First-principles data

In experiments on Mn3Ge (D0_22, I4/mmm), the saturation moment per atom is 0.23 μB (298 K, composition Mn3.4Ge).
Task: estimate the r2SCAN result for cubic Mn₃Ge [Pm3̄m, #221].
Answer: net magnetic moment μ 2.33 μB per atom

Q: What does SCAN give for ReCl6 [R-3] (-3% uniaxial strain along [0001])?
A: The net magnetic moment μ is 0.14 μB per atom.

Q: What does r2SCAN give for NaV4O8 [C2/m]?
A: The net magnetic moment μ is 0.08 μB per atom.

Task: estimate the LDA result for rhombohedral InFeO₃ [R3̄c, #167] (constrained to the InAlO₃ lattice).
Answer: net magnetic moment μ 0.37 μB per atom

Q: What does PBE+U give for trigonal MnZnOS [P3m1, #156]?
A: The net magnetic moment μ is 1.25 μB per atom.

As measured, PdMnSb (F-43m) has a saturation moment per atom of 1.32 μB (C1b).
Task: estimate the PBE result for half-Heusler PdMnSb [F-43m].
Answer: net magnetic moment μ 1.36 μB per atom

Task: estimate the PBEsol result for an atomically thin sheet of FeI₂ (isotropic in-plane strain of +1%) (remark: not the ground state).
Answer: net magnetic moment μ 1.33 μB per atom

Q: What does PBEsol give for hexagonal TiP [P6̄m2, #187]?
A: The net magnetic moment μ is 0.36 μB per atom.

Task: estimate the PBEsol result for Mn2ZrSnO6 [R3].
Answer: net magnetic moment μ 0.00 μB per atom

Q: What does PBEsol give for Fe2Co3Ni3 [R-3m]?
A: The net magnetic moment μ is 1.54 μB per atom.

Experiment gives unstrained Fe0.8Ni0.2 (alloy) a saturation moment per atom of 2.22 μB.
Q: What does PBEsol give for monoclinic Fe₄Ni [C2/m, #12] (under biaxial strain of +3% in the (100) plane)?
A: The net magnetic moment μ is 2.21 μB per atom.

Task: estimate the AM05 result for CoCuAl2 [P4/mmm] (+1.5% uniaxial strain along [100]).
Answer: net magnetic moment μ 0.07 μB per atom